Relaxed structures from a DFT study of interstitial H in amorphous In-Si-Zn oxide (In:Si:Zn = 3:1:2)

They can include metastable forms and reference structures, such as a clean host or a free molecule. Learned potentials proposed many of the starting structures, and made any amorphous part.

A periodic cell (HIn30O85Si10Zn20, charge -1), relaxed in r2SCAN:
146
Lattice="12.3342 0 0 0 12.3342 0 0 0 12.3342" pbc="T T T"
In 7.095 4.146 0.515
O 5.22 4.89 0.512
O 8.535 5.621 0.661
O 2.315 8.578 0.713
Zn 1.673 6.787 0.786
O 6.011 11.282 1.059
O 11.15 0.093 1.212
Zn 8.198 7.461 1.179
Zn 0.318 11.211 1.151
In 11.198 2.295 1.264
Zn 5.79 9.399 1.295
In 3.889 11.754 1.322
O 2.613 2.722 1.377
O 10.957 4.507 1.458
O 10.28 7.559 1.483
In 3.458 4.597 1.645
O 7.075 1.38 1.717
O 0.033 9.233 2.04
O 1.903 11.758 2.057
O 1.672 5.659 2.301
O 7.055 8.444 2.328
O 7.761 3.717 2.48
O 4.152 9.74 2.48
Zn 1.788 1.507 2.608
Si 11.211 8.216 2.642
O 9.597 1.854 2.686
Zn 9.222 5.032 2.654
Si 7.972 2.149 2.811
In 2.053 9.516 2.756
O 8.478 11.255 2.781
Zn 10.123 12.083 2.813
O 0.045 2.535 2.918
In 12.206 4.896 3.149
In 6.543 12.054 3.058
O 4.53 0.195 3.191
O 11.814 7.056 3.631
O 3.857 4.897 3.668
O 8.471 6.448 3.723
In 8.277 9.444 3.667
O 10.36 9.101 3.763
O 7.476 1.458 4.187
O 10.364 4.29 4.193
O 2.828 7.995 4.18
In 4.929 8.785 4.18
Zn 2.421 6.056 4.276
O 6.446 10.338 4.395
O 10.947 0.012 4.538
O 2.13 1.269 4.461
In 10.854 2.217 4.561
H 6.67 3.916 4.628
O 1.588 10.661 4.614
O 5.912 7.02 4.68
Si 7.521 6.865 4.94
In 3.399 12.021 4.866
O 0.894 4.745 4.957
Zn 0.548 0.015 5.133
In 5.267 4.719 5.16
O 8.176 8.287 5.476
In 10.972 8.076 5.574
In 1.955 3.051 5.672
O 4.114 10.146 5.694
O 0.082 1.95 5.863
O 4.105 2.991 5.941
In 2.257 9.081 5.938
In 9.482 4.744 6.041
O 5.007 0.478 6.111
Zn 7.868 1.453 6.103
O 7.674 5.776 6.149
Zn 9.95 11.602 6.059
O 9.492 2.58 6.208
O 0.586 7.904 6.346
O 2.664 5.587 6.4
In 6.086 11.047 6.358
O 8.057 11.864 6.545
Zn 0.611 5.874 6.645
O 10.803 6.273 6.671
Si 4.99 1.952 6.833
O 10.171 9.669 6.77
O 2.067 0.031 6.948
O 6.524 2.451 7.08
O 5.166 5.642 7.175
O 11.306 12.184 7.402
O 3.461 7.754 7.505
In 8.252 9.055 7.545
O 6.207 9.39 7.527
Si 3.65 6.122 7.551
O 1.628 3.005 7.766
O 1.715 9.9 7.826
In 0.32 1.38 7.856
Zn 9.555 2.712 8.193
O 9.09 4.625 8.181
Si 2.295 11.36 8.196
In 7.096 5.712 8.284
O 4.438 1.898 8.354
Zn 0.816 8.21 8.368
O 8.431 7.297 8.591
O 0.354 6.289 8.692
In 10.866 10.702 8.719
O 3.808 11.111 8.738
Zn 3.107 3.255 8.842
In 4.458 9.041 8.766
In 10.372 6.262 8.898
O 11.345 2.559 9.042
O 3.229 5.469 9.015
O 8.367 1.577 9.137
O 8.834 10.271 9.254
In 6.31 2.361 9.424
O 11.778 9.024 9.374
O 1.384 12.076 9.392
Zn 7.93 11.938 9.607
O 6.28 4.433 9.667
O 5.615 7.065 10.017
O 6.16 0.286 10.057
O 2.946 8.463 10.338
O 5.79 9.683 10.272
In 1.392 5.598 10.364
O 11.315 12.049 10.378
Si 11.613 3.306 10.459
O 10.89 4.758 10.456
Zn 4.559 11.61 10.515
O 3.871 3.263 10.58
O 10.128 7.3 10.735
Zn 8.927 8.866 10.74
O 0.85 3.547 10.809
In 4.628 5.256 10.796
Si 0.542 11.954 10.825
Zn 9.024 1.859 10.959
Si 5.992 8.275 11.042
In 11.811 8.731 11.431
O 8.504 0.066 11.531
O 7.254 2.593 11.531
O 10.757 2.447 11.594
O 1.062 0.834 11.743
O 0.682 10.553 11.657
In 2.691 2.116 11.754
O 0.223 6.801 11.835
O 7.412 8.211 11.789
Si 3.303 8.981 11.82
O 2.807 5.626 11.926
O 3.552 10.576 11.871
O 10.134 9.734 12.024
Zn 10.116 11.594 12.047
O 4.323 0.769 12.07
In 6.548 0.607 12.182
O 4.821 8.285 12.244
In 10.55 5.917 12.257

A periodic cell (HIn30O85Si10Zn20, charge -1), relaxed in HSE06:
146
Lattice="12.3342 0 0 0 12.3342 0 0 0 12.3342" pbc="T T T"
In 7.095 4.163 0.514
O 5.21 4.862 0.498
O 8.541 5.622 0.653
O 2.329 8.577 0.718
Zn 1.676 6.786 0.767
O 6.025 11.287 1.063
O 11.154 0.099 1.221
Zn 8.217 7.469 1.164
Zn 0.332 11.221 1.157
In 11.181 2.306 1.273
Zn 5.806 9.398 1.298
In 3.908 11.74 1.334
O 2.632 2.724 1.383
O 10.966 4.519 1.463
O 10.305 7.56 1.483
In 3.462 4.597 1.643
O 7.099 1.367 1.71
O 0.048 9.231 2.08
O 1.924 11.758 2.054
O 1.68 5.65 2.288
O 7.092 8.456 2.319
O 7.765 3.713 2.459
O 4.161 9.729 2.488
Zn 1.792 1.515 2.615
O 9.599 1.865 2.697
Zn 9.23 5.029 2.657
Si 11.225 8.203 2.654
Si 7.974 2.151 2.802
In 2.069 9.511 2.757
O 8.493 11.256 2.832
Zn 10.132 12.095 2.827
O 0.04 2.533 2.908
In 12.219 4.895 3.149
In 6.56 12.051 3.051
O 4.549 0.175 3.194
O 3.882 4.917 3.648
O 11.82 7.039 3.633
O 8.471 6.436 3.734
In 8.279 9.437 3.676
O 10.358 9.069 3.776
O 7.459 1.472 4.169
O 10.383 4.289 4.2
O 2.83 8.004 4.185
In 4.928 8.792 4.19
Zn 2.436 6.054 4.266
O 6.445 10.336 4.385
O 2.138 1.261 4.468
O 10.958 0.023 4.55
In 10.865 2.224 4.567
H 6.671 3.927 4.629
O 1.615 10.659 4.607
O 5.914 7.033 4.668
O 0.916 4.725 4.95
Si 7.514 6.864 4.936
In 3.41 12.013 4.852
Zn 0.56 0.007 5.141
In 5.259 4.707 5.152
O 8.162 8.285 5.476
In 10.967 8.076 5.585
In 1.943 3.027 5.681
O 4.119 10.147 5.688
O 0.078 1.942 5.869
O 4.094 2.988 5.942
In 2.263 9.084 5.932
In 9.48 4.757 6.028
O 4.989 0.472 6.122
Zn 7.866 1.472 6.077
O 7.672 5.774 6.142
Zn 9.95 11.601 6.068
O 9.494 2.598 6.197
O 0.58 7.918 6.336
In 6.103 11.06 6.332
O 2.657 5.624 6.399
O 8.053 11.886 6.51
Zn 0.616 5.882 6.639
O 10.797 6.277 6.67
Si 4.984 1.95 6.83
O 10.153 9.657 6.778
O 2.031 0.017 6.953
O 6.516 2.443 7.064
O 5.162 5.636 7.156
O 11.282 12.187 7.43
Si 3.657 6.132 7.546
O 3.499 7.762 7.509
In 8.241 9.039 7.55
O 6.218 9.445 7.54
O 1.624 2.975 7.761
O 1.738 9.881 7.818
In 0.301 1.376 7.859
Zn 9.553 2.714 8.183
O 9.084 4.628 8.161
Si 2.276 11.351 8.196
In 7.089 5.69 8.271
Zn 0.779 8.215 8.349
O 4.451 1.909 8.355
O 8.411 7.278 8.575
O 0.337 6.29 8.702
In 10.844 10.712 8.735
Zn 3.108 3.259 8.826
In 4.45 9.069 8.763
O 3.784 11.124 8.753
In 10.35 6.244 8.897
O 3.228 5.466 8.999
O 8.362 1.587 9.143
O 11.335 2.558 9.052
O 8.826 10.271 9.248
In 6.325 2.35 9.406
O 11.791 9.063 9.379
O 1.353 12.051 9.384
O 6.256 4.408 9.632
Zn 7.926 11.939 9.63
O 6.156 0.295 10.077
O 5.619 7.021 10.053
O 2.971 8.478 10.348
O 5.78 9.649 10.265
In 1.39 5.601 10.358
O 11.309 12.046 10.392
Si 11.589 3.316 10.464
O 10.829 4.748 10.459
Zn 4.548 11.619 10.522
O 3.817 3.266 10.585
O 10.133 7.298 10.717
Zn 8.924 8.864 10.743
O 0.813 3.584 10.81
In 4.618 5.233 10.789
Si 0.536 11.949 10.826
Zn 9.009 1.868 10.971
Si 5.982 8.25 11.044
In 11.805 8.734 11.416
O 8.5 0.073 11.54
O 7.245 2.609 11.541
O 10.75 2.454 11.608
O 1.081 0.834 11.717
O 0.672 10.556 11.666
In 2.708 2.098 11.778
O 0.215 6.812 11.824
O 7.406 8.212 11.782
Si 3.32 8.982 11.83
O 2.805 5.633 11.906
O 3.571 10.574 11.89
O 10.139 9.731 12.014
O 4.329 0.763 12.092
Zn 10.115 11.595 12.056
In 6.546 0.618 12.187
In 10.554 5.922 12.253
O 4.83 8.282 12.259
